Calculations on CsIO3 (space group R3m) with r²SCAN, of the electrons alone, at long wavelengths yield a refractive index of 1.786 and a birefringence of 0.115.

Calculations on SrBe2N2 (space group I4/mcm) with r²SCAN, of the electrons alone, at long wavelengths yield a refractive index of 2.158 and a birefringence of 0.028.

Calculations on Li2TiWO6 (space group R3) with r²SCAN, of the electrons alone, at long wavelengths yield a refractive index of 2.071 and a birefringence of 0.411.

Calculations on SrAl2Si2O8 (space group P-3) with r²SCAN, of the electrons alone, at long wavelengths yield a refractive index of 1.573 and a birefringence of 0.007. As measured, SrAl2Si2O8 (phase not stated) has a refractive index of 1.586 (at 589 nm, greatest principal value).

With r²SCAN, of the electrons alone, at long wavelengths, we obtain for NaN3 (space group P-6m2) a refractive index of 1.514 and a birefringence of 0.408. Measurements on NaN3 (R-3m) find a refractive index of 1.52 (along c) and a size of the birefringence of 0.36 (at 589 nm).

With r²SCAN, of the electrons alone, at long wavelengths, we obtain for LiDyTi2O6 (space group R3) a refractive index of 2.285 and a birefringence of 0.117.

Calculations on KScSe2 (space group R-3m) with PBEsol, of the electrons alone, at long wavelengths yield a refractive index of 2.594 and a birefringence of 0.535.

Calculations on DyB3O6 (space group C2) with r²SCAN, of the electrons alone, at long wavelengths yield a refractive index of 1.644 and a birefringence of 0.125.

With r²SCAN, of the electrons alone, we obtain for Na5Hf2F13 (space group C2/m) a refractive index of 1.421 and a birefringence of 0.009.

With r²SCAN, of the electrons alone, at long wavelengths, we obtain for Bi2MgTiO6 (space group P21/c) a refractive index of 2.555 and a birefringence of 0.071.

Calculations on BaZrN2 (space group P4/nmm) with r²SCAN, of the electrons alone yield a refractive index of 2.603 and a birefringence of 0.046.

Calculations on BaNdO(BO3) (space group P-6m2) with r²SCAN, of the electrons alone, at long wavelengths yield a refractive index of 1.868 and a birefringence of 0.035.

With r²SCAN, of the electrons alone, at long wavelengths, we obtain for LiAlF4 (space group F-43m) a refractive index of 1.189 and a birefringence of 0.000.

Calculations on TbBiNb2O8 (space group P2) with r²SCAN, of the electrons alone, at long wavelengths yield a refractive index of 2.333 and a birefringence of 0.199.

With r²SCAN, of the electrons alone, at long wavelengths, we obtain for RbInO2 (space group R-3m) a refractive index of 1.936 and a birefringence of 0.134.

With HSE06, of the electrons alone, at long wavelengths, we obtain for CsClF (space group I4/mmm) a refractive index of 1.554 and a birefringence of 0.301.

Calculations on B2O3 (space group R3) with r²SCAN, of the electrons alone, at long wavelengths yield a refractive index of 1.472 and a birefringence of 0.105. As measured, B2O3 (amorphous, dense glass) has a refractive index of 1.468 (at 589 nm, densified glass). As measured, B2O3 (hexagonal, P3121) has a size of the birefringence of 0.033.

Calculations on PaO(IO4) (space group P21) with r²SCAN, of the electrons alone, at long wavelengths yield a refractive index of 2.307 and a birefringence of 0.191.

Calculations on ordered Zr0.5Ti0.5O2 (space group Pnc2) with r²SCAN, of the electrons alone, at long wavelengths yield a refractive index of 2.333 and a birefringence of 0.185. When Zr0.5Ti0.5O2 (Pbcn) is measured, the refractive index is 2.2 (film, at 500 nm).

With r²SCAN, of the electrons alone, at long wavelengths, we obtain for Na2PbF6 (space group P-31m) a refractive index of 1.462 and a birefringence of 0.003.

With r²SCAN, of the electrons alone, at long wavelengths, we obtain for NaOH (space group P21) a refractive index of 1.515 and a birefringence of 0.030. Experiment gives NaOH (orthorhombic, Cmcm) a refractive index of 1.457 (at 589 nm, least principal value).

Calculations on In6MoO12 (space group R-3) with r²SCAN, of the electrons alone, at long wavelengths yield a refractive index of 2.281 and a birefringence of 0.081.

With r²SCAN, of the electrons alone, at long wavelengths, we obtain for Li5NCl2 (space group P-6m2) a refractive index of 1.822 and a birefringence of 0.008.

With r²SCAN, of the electrons alone, at long wavelengths, we obtain for RbTlTi2O5 (space group Cm) a refractive index of 2.050 and a birefringence of 0.115.